Computed values

A platinum interstitial (Pt_i) in Dy2O3 (dysprosia) (Ia-3) (with the pure elements as reservoirs) was studied in HSE06 hybrid DFT (remark: a lower state may be missing; a hybrid suits this metal reservoir poorly; the guest's 4f shell is frozen; not checked against measurements), where its formation energy (charge -2, Fermi level at VBM) equals 12.03 eV.
Within PBEsol on HSE06 geometries, a complex of fluorine substituting for oxygen and zirconium substituting for aluminum (F_O–Zr_Al) in α-aluminum oxide (charge +1, spin 1/2, about C1 symmetry, nucleus: F with 2 Al at 1.79 to 1.98 Å and 1 Zr at 2.12 Å, part of the defect, 2.12 Å from the atom with the most spin) is found to have a Voronoi spin population of the atom of 0.083 electrons.
Within HSE06 hybrid DFT, N on O's site in rutile GeO2 (P42/mnm) (net spin 0 μB at charge +3 and 1 μB at charge +2) (remark: it has rearranged away from the named sites; one charge is never the lowest (negative U); the same atoms are lower as another defect; a lower electronic state was found; one vibration describes it poorly; such barriers missed their lab check, and real ones can be far lower) is found to have a ΔE_b for hole capture, q = +2 (classical, from potential energy curves along the configuration coordinate) of 0.67 eV.
Mg on Si's site next to P on Si's site in alpha-quartz SiO2 (P3221) (net spin 1 μB at charge -2 and 0 μB at charge -3) was studied in r2SCAN meta-GGA (remark: one charge is never the lowest (negative U); the pair isn't bound at some charges; an unsure charge correction; one vibration describes it poorly; such values missed their lab check), where its dimensionless Huang–Rhys coupling constant S for the defect relaxing in charge state -2 from its charge -3 geometry equals 56, its accepting-mode phonon energy ħΩ for charge state -2, along the -2/-3 configuration coordinate equals 45 meV, its dimensionless Huang–Rhys coupling constant S for the defect relaxing in charge state -3 from its charge -2 geometry equals 42, its accepting-mode phonon energy ħΩ for charge state -3, along the -2/-3 configuration coordinate equals 58 meV and its PL band width W(0 K) for hole capture by the -3 state equals 0.53 eV.
The reaction InMe2* → InMe* + Me* (further dissociation; following InMe3 → InMe2* + Me*; the grafted In is bonded to two Ge of the surface) on bare Ge(100)-p(2×2), buckled-dimer reconstruction (1.28 nm² cell) was studied in RPBE//r²SCAN+rVV10 (remark: not checked against measurements), where its Δ_rE equals -0.63 eV and its reaction energy for forming the product at the most favourable site found equals -0.83 eV.
Within r²SCAN+rVV10, a free-standing (001) film of 6 cation layers cut from polar orthorhombic (Pca21) ZrO2 (polar axis c, 1×2 cell, with 2 × (OH⁻ added on the positive face and H⁺ added on the negative face), doped with 1 Ta for Zr and 1 N for O per 53 Å² cell, dopants in the outermost cation layer at the polarization's negative face) (remark: this method missed its lab check) is found to have a segregation energy relative to the film centre, negative if favourable of -1.028 eV per Ta.
Within rev-vdW-DF2, the CH3CHOH adsorbate on Ru(0001) precovered with acetylacetonate (acac) at an areal density of 2.5 nm⁻² (1.59 nm² cell, acac: acetylacetonate) is found to have a nearest surface Ru distance from adsorbate C of 2.16 Å, a nearest surface Ru distance from adsorbate O of 2.20 Å, a maximum C–H bond distance in the adsorbate of 1.11 Å, an adsorbate C–C bond length of 1.51 Å, a length of the C–O bond in the adsorbed state of 1.48 Å and a length of the O–H bond in the adsorbed state of 1.01 Å.
Within PBEsol on r²SCAN geometries, one impact of a neutral 25 eV He atom on clean (100) surface of tungsten (incident along the normal, on a line that passes 1.45 Å from W at the top and 1.35 Å from W 1.5 Å below the top, slab at 0 K) (remark: not checked against measurements; a longer run might end differently; one trajectory, not a mean) is found to have a ΔE_lasting = E(relaxed slab with He) + E(whatever left it, at rest) − E(untouched slab) − E(free He) of 5.69 eV.
Within DFT (PBEsol), a Sn monomer at a close-packed step on Ir(100) (remark: the same calculation in r2SCAN+rVV10 missed its lab check on barriers) is found to have a diffusion barrier for hops on the terrace above the step of 0.765 eV, an E_a for hopping along the step foot of 0.549 eV, an E_a for step descent by hopping (initial state at the upper step edge) of 1.076 eV and a ΔE_ES for the hopping mechanism, E_TS(descent) − E_TS(terrace) of 0.331 eV.
Titanium substituting for gallium (Ti_Ga) in GaP (gallium phosphide) (charge 0, spin 1/2, about D2 symmetry, nucleus: P with 4 Ga at 2.36 Å, 5.95 Å from the atom with the most spin, mean of 4 alike) was studied in HSE06 hybrid DFT, where its Voronoi spin population of the atom equals 0.001 electrons.
wurtzite GaN co-doped with Be (12.5% of cation sites) and Ge (12.5% of cation sites) (stress-free, one quasi-random Ga36Be6Ge6N48 cell, uniform polarization reversal through the layered hexagonal structure) was studied in r2SCAN meta-GGA (remark: not checked against measurements), where its polarization switching barrier equals 460.8 meV per formula unit, its relative energy of the reversed state (initial state = 0, dopants not redistributed) equals 0.7 meV per formula unit and its c-axis spontaneous polarization, half the polarization change on switching equals 137.5 μC/cm2.
H3PO4 attack on Si(OH)3-OH in water with cleavage of the Si-O bond (2 further explicit waters, etchant at 1 mol/L, associative path) was studied in PBE0-D3(BJ)/SMD//B3LYP-D4 (remark: this method missed its lab check; the change with temperature is unreliable), where its common logarithm of the transition-state theory (TST) rate per bond per second in 1 molar etchant at 80 °C equals 3.7 and its common logarithm of the transition-state theory (TST) rate per bond per second in 1 molar etchant at 160 °C equals 3.5.